Bi$_{2}$SnS$_{4}$ (Pnma, orthorhombic), gap: own, wavelength: 365, period: 100, width: 30, height: 150 by r2SCAN with the gap of VASP's r2SCAN, with independent particles -> real part of the film's complex refractive index at 365 nm 3.75, film k at 365 nm 2.69
ullmannite-type IrSbSe, gap: HSE06, wavelength: 365, period: 100, width: 30, height: 150 by r2SCAN with the gap of HSE06, with independent particles -> real part of the film's complex refractive index at 365 nm 4.50, film k at 365 nm 2.38
Hf4Ni4Ga2SbAs (I-4), gap: HSE06, wavelength: 365, period: 100, width: 30, height: 140 by r2SCAN with the gap of HSE06, with independent particles -> real part of the film's complex refractive index at 365 nm 3.99, film k at 365 nm 2.51
IrVO$_{4}$ (I4$_{1}$md, tetragonal), gap: HSE06, wavelength: 365, period: 100, width: 30, height: 150 by r2SCAN+U, with independent particles -> real part of the film's complex refractive index at 365 nm 2.47, film k at 365 nm 1.03
galena (lead sulfide), gap: HSE06, wavelength: 365, period: 50, width: 15, height: 150 by r2SCAN with the gap of HSE06, with independent particles -> real part of the film's complex refractive index at 365 nm 4.65, film k at 365 nm 3.22
niobium diphosphide (C2/m, monoclinic), gap: HSE06, wavelength: 365, period: 100, width: 30, height: 150 by PBEsol, with independent particles -> real part of the film's complex refractive index at 365 nm 4.16, film k at 365 nm 2.50
La$_{4}$Al$_{4}$Ge$_{6}$Si$_{12}$O$_{13}$ (Immm, orthorhombic), gap: own, wavelength: 365, period: 100, width: 30, height: 150 by r2SCAN, with independent particles -> real part of the film's complex refractive index at 365 nm 4.03, film k at 365 nm 1.58
CuPd$_{4}$O$_{5}$ (Cccm, orthorhombic), gap: HSE06, wavelength: 365, period: 100, width: 30, height: 150 by r2SCAN+U, with independent particles -> real part of the film's complex refractive index at 365 nm 2.36, film k at 365 nm 1.76
Bi$_{3}$Ir$_{8}$Sb$_{5}$Se$_{6}$S$_{2}$ (R3, rhombohedral), gap: own, wavelength: 365, period: 100, width: 30, height: 150 by r2SCAN with the gap of VASP's r2SCAN, with independent particles -> real part of the film's complex refractive index at 365 nm 3.69, film k at 365 nm 2.52
AuGe$_{2}$ (Pbca, orthorhombic), gap: HSE06, wavelength: 365, period: 100, width: 30, height: 150 by r2SCAN, with independent particles -> real part of the film's complex refractive index at 365 nm 1.97, film k at 365 nm 3.87
half-Heusler ZrPtSn, gap: HSE06, wavelength: 365, period: 100, width: 30, height: 150 by PBEsol with the gap of HSE06, with independent particles -> real part of the film's complex refractive index at 365 nm 4.05, film k at 365 nm 3.76
Re$_{3}$CoOs (Cmcm, orthorhombic), gap: HSE06, wavelength: 365, period: 100, width: 30, height: 150 by r2SCAN, with independent particles -> real part of the film's complex refractive index at 365 nm 3.92, film k at 365 nm 3.77
Ag3Ru5Te10 (P21/c), gap: HSE06, wavelength: 365, period: 100, width: 30, height: 150 by r2SCAN+rVV10, with independent particles -> real part of the film's complex refractive index at 365 nm 3.55, film k at 365 nm 2.63
W12Si23Bi4As (P4/nmm), gap: HSE06, wavelength: 365, period: 100, width: 30, height: 200 by r2SCAN, with independent particles -> real part of the film's complex refractive index at 365 nm 3.87, film k at 365 nm 2.38
nickel dioxide (C2/m, monoclinic), gap: G0W0, wavelength: 365, period: 100, width: 30, height: 150 by r2SCAN with the gap of G0W0 from r2SCAN, with independent particles -> real part of the film's complex refractive index at 365 nm 3.07, film k at 365 nm 2.70
C40 niobium disilicide, gap: HSE06, wavelength: 365, period: 100, width: 30, height: 200 by r2SCAN, with independent particles -> real part of the film's complex refractive index at 365 nm 3.96, film k at 365 nm 2.60